Simulation summary

Compound  Space group  Method  Imaginary dielectric function ε2 (interband only) at 0.5 eV  Imaginary dielectric function ε2 (interband only) at 0.75 eV  Imaginary dielectric function ε2 (interband only) at 1 eV  Imaginary dielectric function ε2 (interband only) at 1.25 eV  Imaginary dielectric function ε2 (interband only) at 1.5 eV  Imaginary dielectric function ε2 (interband only) at 2 eV
GaCuSc₂  Fm3̄m, #225  DFT (r2SCAN)  76  29  11  15  17  15